Compound, Space group, Case, Method, Result
Sn3PtS7Te, R3m, -, MACE-MPA-0 (machine-learned potential), V/N 24.8 Å³/atom
In4SSe3Te2, R3m, on the lattice of Sb4SSe3Te2, r²SCAN+D3(BJ), mean density of states in a window of roughly ±0.2 eV centred on EF 0.149 states/eV per atom
Na2PbSiSe4, I-42m, -, WC, hole effective mass (harmonic mean over directions) 0.674 m_e
MgIn2ZnSn2, Ibam, -, PBEsol, mean density of states in a window of roughly ±0.4 eV centred on EF 0.388 states/eV per atom